- TlIn2PuI6 [R3]: r2SCAN+U m(Pu) 4.94 μ_B
- Fr3(B12H12)Br [R-3m, No. 166]: DFT-r2SCAN electron occupation of the 2p subshell per boron atom 2.4, electron occupation of the 1s subshell per hydrogen atom 1.0, mean energy of the filled hydrogen 1s states measured from the valence band edge -3.00 eV, electron occupation of the 4p subshell per bromine atom 5.8, mean energy of the filled bromine 4p states measured from the valence band edge -0.26 eV
- RbMgInF6 [Imma, No. 74]: r2SCAN shifted to the HSE06 gap refractive index na at 589 nm 1.41, refractive index n along [010] at λ = 589 nm 1.40, refractive index at 589 nm for light polarized along c 1.40
- Y3Ag2Ga9 [Immm, No. 71]: DFT-r2SCAN lightness (L*) 82, a* (CIELAB colour) -2, b* 0.00, CIELAB chroma 2
- Ti2AuAl3 [P63/mmc]: DFT-r2SCAN calculated band gap including spin-orbit coupling 0.00 eV
- BaBi2S4 [P-6, No. 174]: r2SCAN+rVV10 energy offset between the first and second valence bands 0.00 eV
- Mg6Pd2Zn [P-3m1, No. 164]: DFT-r2SCAN bulk modulus K 65 GPa
- TmSc2In3Se6 [C2/m]: DFT-HSE06 (remark: 4f levels left out) calculated min. direct gap 1.21 eV
- CrTaO4 [P2/c, No. 13]: r2SCAN+U ⟨V_Bader⟩(Cr) 7.7 Å³, ⟨V_Bader⟩(Ta) 9.0 Å³, ⟨V_Bader⟩(O) 11.8 Å³
- Fe2Cr3O12 [P21/c]: r2SCAN+U shifted to the HSE06 gap direct optical absorption onset E_onset at 1 μm⁻¹ 3.27 eV, calculated E_onset − Eg 0.04 eV, direct optical absorption onset E_onset at 10 μm⁻¹ 3.41 eV, direct absorption coefficient at 589 nm 0.00 per μm, ideal PCE at 0.5 μm absorber thickness (direct transitions only) 2.4 %
- MoCoB3 [Cmcm, No. 63]: DFT-r2SCAN 450 nm reflectance 54 %, 550 nm reflectance 59 %, 633 nm reflectance 59 %, 650 nm reflectance 59 %
- monoclinic YbNbO4: DFT-r2SCAN electron effective mass m* 39.00 m0
- Pt5In [C2/m, No. 12]: DFT-r2SCAN 400–700 nm absorption cross section per volume of a sphere in water in the small-particle limit 17 μm²/μm³, 700–1350 nm absorption cross section per volume of a sphere in water in the small-particle limit 3.2 μm²/μm³
- Cs2PS5 [P-1, No. 2]: r2SCAN+rVV10 average partial charge on cesium by Bader partitioning 0.83 e, average partial charge on phosphorus by Bader partitioning 1.65 e, average partial charge on sulfur by Bader partitioning -0.66 e
- Sr4Nb2O9 [C2/c, No. 15]: r2SCAN shifted to the HSE06 gap long-wavelength refractive index 2.01, ε_inf 4.04, RI at 589 nm 2.06, birefringence Δn at long wavelengths 0.014, Δn at 589 nm 0.016, Abbe number Vd 30
- Tl2Mn3O8 [C2/m, No. 12]: r2SCAN+U mean atomic volume 12 Å3/atom
- HfTi6In5 [Immm, No. 71]: DFT-r2SCAN formation energy per atom -0.2 eV/atom
- Zr4IrBi2 [I4/mcm, No. 140]: DFT-r2SCAN average partial charge on zirconium by Bader partitioning 1.23 e, average partial charge on iridium by Bader partitioning -2.26 e, average partial charge on bismuth by Bader partitioning -1.33 e
- NbVWMo2 [P21/m, No. 11]: DFT-r2SCAN bulk modulus K 246 GPa
- ordered Li2Hf0.5Ti0.5O3 [C2, No. 5]: DFT-HSE06 calculated min. direct gap 5.15 eV, calculated band gap including spin-orbit coupling 5.07 eV, calculated minimum direct band gap with spin-orbit coupling 5.14 eV
- NiO2 [R-3m]: r2SCAN+U+rVV10 (remark: elastically unstable) elastic tensor component C11 359 GPa, elastic tensor component C12 82.0 GPa, elastic tensor component C13 9.5 GPa, elastic tensor component C33 38.0 GPa, elastic tensor component C44 -6.5 GPa, elastic tensor component C14 1.0 GPa
- Tl2PbOsO6 [R-3, No. 148]: DFT-r2SCAN calculated band gap 0.3 eV
- Fe3Ni2Rh2 [C2/m, No. 12]: DFT-r2SCAN DOS(EF) 0.72 per eV per atom
- La2MgGa4Al3 [P-4m2, No. 115]: DFT-r2SCAN La 5d PDOS at EF (states/eV/La atom) 0.60, La 4f PDOS at EF (states/eV/La atom) 0.13, Ga 4s PDOS at EF (states/eV/Ga atom) 0.061, Ga 4p PDOS at EF (states/eV/Ga atom) 0.21, Al 3p PDOS at EF (states/eV/Al atom) 0.16
- Ca3SbAs [Pmmn, No. 59]: r2SCAN+rVV10 hole effective mass along [010] 0.22 m0, c-axis hole effective mass 1.7 m0, effective hole mass parallel to a 1.9 m0
- KTlB2Br8 [R-3, No. 148]: r2SCAN+rVV10 ⟨V_Bader⟩(K) 22.9 Å³, ⟨V_Bader⟩(Tl) 31.6 Å³, ⟨V_Bader⟩(B) 4.4 Å³, ⟨V_Bader⟩(Br) 36.3 Å³
- Sr2Pd3Zn [P63/mmc, No. 194]: DFT-r2SCAN (remark: metallic, and in good metals electrons carry most of the heat) B/G ratio 2.80, longitudinal wave velocity 3.84 km s⁻¹, shear wave velocity 1.89 km s⁻¹, average speed of sound 2.12 km s⁻¹, Debye temperature (ΘD) 231 K, amorphous limit of the lattice thermal conductivity 0.57 W/(m·K)
- La4Te3 [C2/m]: r2SCAN+rVV10 La–Te nearest-neighbor distance 3.21 Å
- Ti4NiGe3 [I4/mcm, No. 140]: DFT-r2SCAN m(Ti) 0.58 μ_B, m(Ni) 0.37 μ_B
- CuAsF5 [C2/c]: r2SCAN+U+rVV10 mean atomic volume 13 Å3/atom
- K2SbCl5 [P21/c, No. 14]: r2SCAN+rVV10 B/G ratio 2.20, longitudinal wave velocity 3.24 km s⁻¹, shear wave velocity 1.73 km s⁻¹, average speed of sound 1.93 km s⁻¹, Debye temperature (ΘD) 189 K, amorphous limit of the lattice thermal conductivity 0.41 W/(m·K)
- Zn3Fe2(SeO3)6 [P21/c]: r2SCAN+U shifted to the HSE06 gap long-wavelength refractive index 1.93, ε_inf 3.71, RI at 589 nm 1.98, birefringence Δn at long wavelengths 0.107, Δn at 589 nm 0.122, Abbe number Vd 22